Formula; Symmetry; Method; Remark; Result; expt.
(103) Hf5Pd3 surface; P4/mmm, #123; DFT-r2SCAN; perhaps lowered by a distortion; surface energy per unit area 1.81 J/m2; -
Cs2HgBe11NiHf12Te12; P1; r2SCAN+rVV10; -; "modulus of elasticity in shear 27 GPa; Young's modulus (Y) 66 GPa"; -
Sc6Pd6CuAl16; Immm; DFT-r2SCAN; -; calculated bandgap energy 0.00 eV; -
cadmium difluoride; P42/mnm, #136; r2SCAN+rVV10; -; "calculated density 5.53 g cm⁻³; signed distance to the hull of all other phases (positive above) 68 meV per atom; crystal binding energy relative to isolated atoms 3.50 eV per atom"; CdF2 (Fm-3m): density = 6.382 g/cm³ (293 K, given as specific gravity), cohesive energy = 229.8 kcal/mol